DFT results

When Ba3Ga2ZrO8 (space group P-3m1) is calculated with r²SCAN, the volume is 15.7 Å³ per atom.

When Cs2AgAsSe4 (space group P-1) is calculated with r²SCAN+rVV10, the volume is 33.0 Å³ per atom.

We ran r²SCAN+rVV10 on C12H10Br2CdN4S4 (space group P21212) and found that its volume is 13.4 Å³ per atom.

When Pt2Cu3Au3 (space group Immm) is calculated with r²SCAN, the volume is 14.8 Å³ per atom.

We ran r²SCAN on HfRhSi2 (space group Cmcm) and found that its volume is 15.7 Å³ per atom.

We ran r²SCAN on Ni3Pt2Au (space group P4/mmm) and found that its volume is 13.4 Å³ per atom.

When LaMgInSn (space group Pmmm) is calculated with r²SCAN, the volume is 26.9 Å³ per atom.

We ran r²SCAN+rVV10 on C13H19N5O3 (space group P-1) and found that its volume is 8.8 Å³ per atom.

When K3LuIr2O9 (space group P63/mmc) is calculated with r²SCAN, the volume is 14.3 Å³ per atom.

We ran r²SCAN+U on La3Fe4CmO12 (space group Pm) and found that its volume is 12.1 Å³ per atom.

When Sr6PN2I3 (space group C2/m) is calculated with r²SCAN+rVV10, the volume is 29.0 Å³ per atom.

We ran r²SCAN on CuAgAuIn (space group F-43m) and found that its volume is 17.0 Å³ per atom.

We ran r²SCAN on CsRbRuF6 (space group P312) and found that its volume is 23.0 Å³ per atom.

We ran r²SCAN on Ta3Nb3W2 (space group Pmmm) and found that its volume is 17.4 Å³ per atom.

When Ba2Au4Ge3Si (space group P-4m2) is calculated with r²SCAN, the volume is 22.4 Å³ per atom.

We ran r²SCAN on Ca2Pd6Ge (space group C2/m) and found that its volume is 18.0 Å³ per atom.